Ge₂WO₅ (C2/m) by PBE (remark: doubtful: it includes the strain energy of another functional's geometry) → formation energy -1.62 eV/atom
Pb₅SSe₂Te₂ (R3m) by revTPSS (remark: doubtful: it includes the strain energy of another functional's geometry) → formation energy -0.49 eV/atom
HfTa₃C₄ (Pm3̄m) by RPBE → formation energy -0.75 eV/atom
Mn₃Fe₃Ni₄ (P4/mmm) by PBEsol (remark: doubtful) → formation energy -0.01 eV/atom